First-principles data

Crystal	Space group	Theory	Result
Li2HgNiF6	P21/c	r2SCAN+U	sizes of spin moments (with spin-orbit coupling, Ni) 1.74 μB
monoclinic Ra2SrPuO6	P2_1/c	r2SCAN+U	sizes of spin moments (with spin-orbit coupling, Pu) 1.94 μB